With DFT-r2SCAN, we obtain for an O atom (bonded to 3 In and 1 Ga at 2.05 to 2.45 Å) in amorphous InGaZnO4 cooled from the melt at 3 K/ps (defect-free quenched configuration #8) (remark: such values missed their lab check; a learned potential made the glass) an oxygen-17 quadrupolar coupling C_Q of 1.82 MHz and an asymmetry parameter of the nuclear quadrupole interaction of 0.79.